First-principles data

a free-standing (011) film of 16 cation layers cut from monoclinic (P21/c) ZrO2, bare
functional: one-shot HSE06 on r²SCAN+rVV10 orbitals and geometries
remark: not checked against measurements
γ<sub>surf</sub> (mean of both faces): 1.48 J m-2
energy with respect to the bulk monoclinic (P21/c) phase: 219.6 meV per cation

gaseous Hf(vinyl)4, name: tetravinylhafnium
functional: ωB97M-V without VV10//ωB97X-D3(BJ)
electric dipole moment: 0.00 D